DFT results

Formula & Case & Functional & Remark & E_ads of the unreacted molecule (negative = bound) [eV] \\
\hline
clean Si(001)-2×1 with rebonded SB steps & reaction SiH3CH3(g) → SiH2CH3* + H* (dissociative adsorption) at the two atoms of the upper terrace's last dimer (bare Si and bare Si), 4.73 nm² cell & HSE06-D3(BJ)//r2SCAN+rVV10 & not checked against measurements; a structure isn't fully relaxed; the steps were kept buckled, though a level form with spins is lower in some methods & -0.54 \\